| Compound | Symmetry | Theory | Result |
|---|---|---|---|
| CaCu4Sn2 | I4/mcm | DFT (r2SCAN) | average atomic basin volume of calcium from Bader analysis 15.2 Å³; average atomic basin volume of copper from Bader analysis 15.1 Å³; average atomic basin volume of tin from Bader analysis 24.5 Å³ |
| Cs2BaPa2O7 | I4/mmm | DFT (r2SCAN) | average atomic basin volume of cesium from Bader analysis 35.0 Å³; average atomic basin volume of barium from Bader analysis 23.7 Å³; average atomic basin volume of protactinium from Bader analysis 15.7 Å³; average atomic basin volume of oxygen from Bader analysis 15.8 Å³ |
| AlAg3S3 | P21/c, monoclinic | DFT (r2SCAN) | average atomic basin volume of silver from Bader analysis 19.6 Å³; average atomic basin volume of aluminum from Bader analysis 5.2 Å³; average atomic basin volume of sulfur from Bader analysis 26.3 Å³ |
| ZnPdIrMg | F-43m, cubic | DFT (r2SCAN) | average atomic basin volume of magnesium from Bader analysis 4.9 Å³; average atomic basin volume of iridium from Bader analysis 22.6 Å³; average atomic basin volume of palladium from Bader analysis 18.4 Å³; average atomic basin volume of zinc from Bader analysis 11.1 Å³ |
| Al8Pt3Sc3 | C2/m, monoclinic | DFT (r2SCAN) | average atomic basin volume of scandium from Bader analysis 11.6 Å³; average atomic basin volume of platinum from Bader analysis 34.6 Å³; average atomic basin volume of aluminum from Bader analysis 12.2 Å³ |
| Ni2Hf6N | C2/m, monoclinic | DFT (r2SCAN) | average atomic basin volume of hafnium from Bader analysis 17.1 Å³; average atomic basin volume of nickel from Bader analysis 20.4 Å³; average atomic basin volume of nitrogen from Bader analysis 11.8 Å³ |
| CsK2VF6 | P21/c | r²SCAN+U | average atomic basin volume of cesium from Bader analysis 35.8 Å³; average atomic basin volume of potassium from Bader analysis 19.7 Å³; average atomic basin volume of vanadium from Bader analysis 7.8 Å³; average atomic basin volume of fluorine from Bader analysis 16.5 Å³ |
| Pd2Rh2Ti3 | C2/m, monoclinic | DFT (r2SCAN) | average atomic basin volume of titanium from Bader analysis 9.7 Å³; average atomic basin volume of rhodium from Bader analysis 19.2 Å³; average atomic basin volume of palladium from Bader analysis 18.7 Å³ |
| Sr4In3Ge | Pmm2 | DFT (r2SCAN) | average atomic basin volume of strontium from Bader analysis 23.2 Å³; average atomic basin volume of indium from Bader analysis 46.1 Å³; average atomic basin volume of germanium from Bader analysis 43.0 Å³ |
| GaCu5 | P-62m, hexagonal | DFT (r2SCAN) | average atomic basin volume of copper from Bader analysis 11.7 Å³; average atomic basin volume of gallium from Bader analysis 12.6 Å³ |
| Sr3Ag2Zn4 | C2/m | DFT (r2SCAN) | average atomic basin volume of strontium from Bader analysis 20.9 Å³; average atomic basin volume of silver from Bader analysis 31.5 Å³; average atomic basin volume of zinc from Bader analysis 26.4 Å³ |
| Ag3LaS3 | R-3, rhombohedral | DFT (r2SCAN) | average atomic basin volume of silver from Bader analysis 20.5 Å³; average atomic basin volume of lanthanum from Bader analysis 20.6 Å³; average atomic basin volume of sulfur from Bader analysis 25.8 Å³ |
| Pu2GdH8 | Immm, orthorhombic | DFT (r2SCAN) | average atomic basin volume of gadolinium from Bader analysis 16.3 Å³; average atomic basin volume of plutonium from Bader analysis 19.3 Å³; average atomic basin volume of hydrogen from Bader analysis 7.1 Å³ |
| Al2PtIrSr | P4/nmm, tetragonal | DFT (r2SCAN) | average atomic basin volume of strontium from Bader analysis 17.4 Å³; average atomic basin volume of iridium from Bader analysis 28.0 Å³; average atomic basin volume of platinum from Bader analysis 36.6 Å³; average atomic basin volume of aluminum from Bader analysis 7.4 Å³ |
| RuCo3Sc2 | R-3m, rhombohedral | DFT (r2SCAN) | average atomic basin volume of scandium from Bader analysis 10.8 Å³; average atomic basin volume of cobalt from Bader analysis 15.0 Å³; average atomic basin volume of ruthenium from Bader analysis 20.3 Å³ |
| Sn2CuLa3 | Pnma, orthorhombic | DFT (r2SCAN) | average atomic basin volume of lanthanum from Bader analysis 27.4 Å³; average atomic basin volume of copper from Bader analysis 21.3 Å³; average atomic basin volume of tin from Bader analysis 39.4 Å³ |
| Ba2(H2PO3)2(C2O4) | C2/c, monoclinic | r²SCAN+rVV10 | average atomic basin volume of barium from Bader analysis 23.7 Å³; average atomic basin volume of hydrogen from Bader analysis 4.8 Å³; average atomic basin volume of carbon from Bader analysis 5.0 Å³; average atomic basin volume of phosphorus from Bader analysis 3.6 Å³; average atomic basin volume of oxygen from Bader analysis 16.0 Å³ |
| Ba2Mg5Zn4 | C2/m | DFT (r2SCAN) | average atomic basin volume of barium from Bader analysis 32.5 Å³; average atomic basin volume of magnesium from Bader analysis 15.1 Å³; average atomic basin volume of zinc from Bader analysis 39.2 Å³ |
| YLa3O | Pm-3m, cubic | r²SCAN+rVV10 | average atomic basin volume of lanthanum from Bader analysis 31.7 Å³; average atomic basin volume of yttrium from Bader analysis 29.8 Å³; average atomic basin volume of oxygen from Bader analysis 12.9 Å³ |
| RbZnH2Se2O6Cl | P2/c, monoclinic | DFT (r2SCAN) | average atomic basin volume of rubidium from Bader analysis 26.5 Å³; average atomic basin volume of zinc from Bader analysis 10.4 Å³; average atomic basin volume of hydrogen from Bader analysis 1.6 Å³; average atomic basin volume of selenium from Bader analysis 16.5 Å³; average atomic basin volume of chlorine from Bader analysis 34.2 Å³; average atomic basin volume of oxygen from Bader analysis 16.1 Å³ |
| In3Fr2 | I4/mmm, tetragonal | DFT (r2SCAN) | average atomic basin volume of francium from Bader analysis 46.8 Å³; average atomic basin volume of indium from Bader analysis 39.2 Å³ |
| FeRaTeO6 | P312, trigonal | r²SCAN+U | average atomic basin volume of radium from Bader analysis 29.9 Å³; average atomic basin volume of iron from Bader analysis 7.1 Å³; average atomic basin volume of tellurium from Bader analysis 8.7 Å³; average atomic basin volume of oxygen from Bader analysis 15.5 Å³ |
| ZnTiAs2O6 | Pm | DFT (r2SCAN) | average atomic basin volume of zinc from Bader analysis 10.5 Å³; average atomic basin volume of titanium from Bader analysis 7.3 Å³; average atomic basin volume of arsenic from Bader analysis 16.5 Å³; average atomic basin volume of oxygen from Bader analysis 14.2 Å³ |
| Y5La3O12 | P1, triclinic | DFT (r2SCAN) | average atomic basin volume of lanthanum from Bader analysis 19.5 Å³; average atomic basin volume of yttrium from Bader analysis 13.2 Å³; average atomic basin volume of oxygen from Bader analysis 16.6 Å³ |
| Hf8C3P2N3 | P-3m1, trigonal | DFT (r2SCAN) | average atomic basin volume of hafnium from Bader analysis 11.7 Å³; average atomic basin volume of carbon from Bader analysis 14.1 Å³; average atomic basin volume of phosphorus from Bader analysis 20.4 Å³; average atomic basin volume of nitrogen from Bader analysis 12.6 Å³ |
| Ba3Rh3In | Cmcm | DFT (r2SCAN) | average atomic basin volume of barium from Bader analysis 28.0 Å³; average atomic basin volume of rhodium from Bader analysis 27.4 Å³; average atomic basin volume of indium from Bader analysis 26.1 Å³ |
| BiSn2Y | P4/mmm, tetragonal | r²SCAN+rVV10 | average atomic basin volume of yttrium from Bader analysis 17.5 Å³; average atomic basin volume of tin from Bader analysis 29.2 Å³; average atomic basin volume of bismuth from Bader analysis 32.4 Å³ |
| BaPdSe2O6 | C2/c, monoclinic | DFT (r2SCAN) | average atomic basin volume of barium from Bader analysis 25.6 Å³; average atomic basin volume of palladium from Bader analysis 18.0 Å³; average atomic basin volume of selenium from Bader analysis 15.6 Å³; average atomic basin volume of oxygen from Bader analysis 16.1 Å³ |
| PtCoV2H | P4/mmm, tetragonal | DFT (r2SCAN) | average atomic basin volume of vanadium from Bader analysis 9.4 Å³; average atomic basin volume of cobalt from Bader analysis 11.2 Å³; average atomic basin volume of platinum from Bader analysis 20.1 Å³; average atomic basin volume of hydrogen from Bader analysis 3.7 Å³ |
| IrCrSrO6 | P312, trigonal | DFT (r2SCAN) | average atomic basin volume of strontium from Bader analysis 17.6 Å³; average atomic basin volume of chromium from Bader analysis 6.7 Å³; average atomic basin volume of iridium from Bader analysis 11.0 Å³; average atomic basin volume of oxygen from Bader analysis 14.2 Å³ |
| RhLa3O7 | Cmcm, orthorhombic | DFT (r2SCAN) | average atomic basin volume of lanthanum from Bader analysis 18.0 Å³; average atomic basin volume of rhodium from Bader analysis 10.4 Å³; average atomic basin volume of oxygen from Bader analysis 13.4 Å³ |
| Al5PdNiLa | Imm2, orthorhombic | DFT (r2SCAN) | average atomic basin volume of lanthanum from Bader analysis 22.7 Å³; average atomic basin volume of nickel from Bader analysis 28.4 Å³; average atomic basin volume of palladium from Bader analysis 32.9 Å³; average atomic basin volume of aluminum from Bader analysis 11.7 Å³ |